Simulation summary

1. ordered ZnS0.25Se0.75 [Pm]: PBEsol mean bond length between the Zn site and its 4 nearest neighbours 2.413 Å
2. HgZn5STe5 [Cm]: PBEsol mean bond length between the Zn site and its 4 nearest neighbours 2.591 Å
3. ordered Cd0.5Zn0.5S0.5Se0.5 [Cm]: PBEsol mean bond length between the Zn site and its 4 nearest neighbours 2.431 Å
4. Zn2InGaAl2O8 [Pm]: PBE mean bond length between the Zn site and its 4 nearest neighbours 1.990 Å
5. ZnMnTe2 [Cm]: PBEsol mean bond length between the Zn site and its 4 nearest neighbours 2.635 Å
6. ordered ZnScAl0.5Ga0.5O4 [Pm]: PBEsol mean bond length between the Zn site and its 4 nearest neighbours 1.976 Å
7. Sn3Cd3Zn2O8 [C2]: r2SCAN mean bond length between the Zn site and its 4 nearest neighbours 2.023 Å